First-principles data

- LaBi3Al4O12 in #229: LDA calculated E_g 2.11 eV
- CaN2(100) in #139, 8.9 Å film: r2SCAN+D4 calculated E_g 0.00 eV
- ordered Sn0.5Ge0.5 in #69: PBEsol calculated E_g 0.00 eV
- Pb4CdTe5(110) in #87, 21.2 Å film: HSE06 calculated E_g 1.00 eV
- Pd2Ni3 in C2/m, (100) surface, 11.2 Å film: PBEsol calculated E_g 0.00 eV
- L12 Fe3Pd: r2SCAN+rVV10 calculated E_g 0.00 eV
- Mg2AsBr in #187: HSE06@PBE calculated E_g 1.32 eV
- KTlTiF6 in #156: PBE0 calculated E_g 5.89 eV
- WC-type TaN: HSE06 calculated E_g 0.00 eV; vs measured: TaN (ε, hexagonal, P-62m): band gap 0 eV (a metal, no gap)
- FeCo2(11-20) in #164, 6.2 Å film: revPBE calculated E_g 0.00 eV
- CuZn2GaS4 in #121: PBEsol calculated E_g 1.30 eV
- RuO2 in P42/mnm, (001) surface, 4.6 Å film: r2SCAN calculated E_g 0.00 eV; vs measured: bulk RuO2 (rutile, P42/mnm): band gap 0 eV (metallic, no gap)